First-principles data

- near-interface O vacancy in a-Al2O3/β-Ga2O3(-201), 5.0 Å into the a-Al2O3 from interface 1: HISS (remark: one site in one model; shallow levels aren't counted; a lower structure may be missing) ground-state charge q at the p-type limit (EF = VBM) of β-Ga2O3 2 e, thermodynamically stable charge state with Fermi level at the conduction band edge of β-Ga2O3 0.00 e